InCaSi (P3m1)
functional: r2SCAN
heat of formation: -0.36 eV atom⁻¹

Sc2TcAl (Fm-3m)
functional: r²SCAN+rVV10
shear modulus μ: 50 GPa
Young's modulus E: 132 GPa

Ta<sub>3</sub>Hg<sub>2</sub>Se<sub>6</sub> (R3m)
functional: Meep, on r²SCAN+rVV10
photomask dense-line image contrast: 95.2 %
mask-induced best-focus difference between two pitches: 6.1 nm

Sn<sub>4</sub>Ba<sub>2</sub>Te<sub>5</sub>S (P-3m1)
functional: r²SCAN+rVV10
mean atomic volume: 33.8 Å3/atom

Pd2AgHg (I4/mmm)
functional: phonons alone in PBEsol, at 300 K
electron mean free path at 300 K: 60.2 nm

Fe2CoNi (P2/m), (001) surface
functional: r2SCAN
surface energy: 2.02 J/m²

MgCaP<sub>2</sub>Se<sub>6</sub> (R3)
functional: HSE06
computed bandgap: 3.01 eV

Ti<sub>2</sub>La<sub>3</sub>Ge<sub>4</sub>N<sub>11</sub> (P4)
functional: HSE06, on the structure from r²SCAN, of the electrons alone, at long wavelengths
birefringence at the HSE06 level: 0.019
refractive index n (HSE06): 2.384

Sn<sub>4</sub>In (P6/mmm)
functional: PBEsol
mass per unit volume: 7.36 g/cm³
ΔE vs. competing phases: 6 meV/atom
total DOS at the Fermi energy: 0.50 per eV per atom

BiTe<sub>4</sub>I (P3m1), temperature: 600, bands: hse06, carriers: holes, doping: 19
functional: r²SCAN's bands fitted to HSE06's (with spin-orbit coupling)
E<sub>CBM</sub> − E<sub>VBM</sub> of the bands used (HSE06+SOC): 0.36 eV

ordered Mg<sub>0.5</sub>Zn<sub>0.5</sub>Te (I-42d)
functional: r²SCAN+rVV10
mass per unit volume: 4.66 g/cm³
ΔE vs. competing phases: 16 meV/atom
cohesive energy (E<sub>coh</sub>): 2.89 eV atom⁻¹

Ag<sub>5</sub>Sb<sub>2</sub> (R-3m)
functional: rev-vdW-DF2
mass per unit volume: 9.19 g/cm³
total DOS at the Fermi energy: 0.352 per eV per atom